Crystal  Symmetry  Case  Theory  Remark  Result
hydroxylated (001) surface of monoclinic HfO₂ with 7.6 bridging OH groups per nm²  -  C atom (in CHO2; bonded to H and 2 O) of reacted HCOOH (split into CHO2 (on Hf) and H (on O)), coverage = 0.95/nm2  HSE06 ΔSCF on r2SCAN+rVV10 geometries  not checked against measurements; other products may be lower; less sure, as electrons probably drifted into a level that the hole pulls down  C 1s XPS peak shift on the binding-energy scale (zero at C bonded to H and 2 O in gas-phase HCOOH) -1.99 eV
wurtzite AlN  -  (O_N–Zr_Al) defect complex, charge state -2  r2SCAN  -  mean Bader charge on 2 Al atoms at 2.0 Å from the defect centre 2.21 e; Bader charge of one Al atom 2.5 Å from the defect center 1.35 e; Bader charge of one N atom 2.5 Å from the defect center -2.24 e; Bader charge of one N atom 2.7 Å from the defect center -2.40 e; Bader charge of one Al atom 2.9 Å from the defect center 2.40 e; Bader charge of one N atom 3.0 Å from the defect center (lower value of the 2 types at that distance) -2.36 e
polar o-HfO₂ co-doped on the cation sublattice with Al (3.12%) and V (3.12%)  -  zero external stress, single Hf₃₀AlVO₆₄ SQS cell, concerted ferroelectric switching by O migration across the cation layers via Pbcm  PBEsol  not checked against measurements  polarisation switching barrier 155.0 meV per formula unit; energy of the switched state relative to the initial state, with the dopant sites unchanged -2.4 meV per formula unit; Psp (half the switching charge along c) 74.1 μC/cm2
interstitial O near the interface of amorphous HfO2 on amorphous In2O3  -  5.0 Å into the amorphous In2O3 from interface 2, bonded to 2 In + 1 O at charge +2, bonded to 3 In at charge -2, Fermi level at the VBM of amorphous In2O3, against O2 molecules  HISS  one site in one model; includes a wider rearrangement of the stack; the defect moves or rebonds away from this site; not converged with the cell's size; not checked against measurements  E_f (q = 0) 0.17 eV
alpha-Al2O3  R-3c  Te on O's site, net spin 0 μB at charge +4 and 1 μB at charge +3  DD-r2SCAN  it has rearranged away from the named sites; one charge is never the lowest (negative U); an unsure charge correction  ΔQ in the one-dimensional configuration coordinate diagram (+4/+3) 2.99 amu^½ Å; maximum atomic displacement between charge states +4 and +3 0.23 Å
amorphous oxide with a metal composition of In:Ga:Zn = 3:2:1  -  O atom (bonded to 3 In and 1 Ga; 2.70 Å from the defect) at an O vacancy with one H 3.5 Å away (charge -1; as H on metal; the missing O was bonded to 1 Ga and 3 Zn; the metals nearest to the vacant site are Zn at 1.5 Å, Ga at 1.7 Å, Zn at 2.0 Å, In at 3.3 Å and Ga at 3.5 Å)  r2SCAN  such values missed their lab check; a learned potential made the glass; metals trap two of the electrons, and in HSE06 such forms are almost never as stable as charge +1  ¹⁷O QCC (C_Q) 2.94 MHz; asymmetry parameter of the nuclear quadrupole interaction 0.17
RhSi  Pnma  Nb_Rh defect  optB86b-vdW on r2SCAN geometries  not checked against measurements; may not be converged with the cell's size  dissolution energy of Nb with elemental bulk Nb and Rh as reference states 1.83 eV
amorphous oxide with a metal composition of In:Ga:Zn = 2:1:2  -  Zn atom (bonded to 4 O at 1.91 to 2.13 Å), defect-free, melt-quenched sample 7  LAK on r2SCAN geometries  such values missed their lab check; a learned potential made the glass  ⁶⁷Zn C_Q 19.9 MHz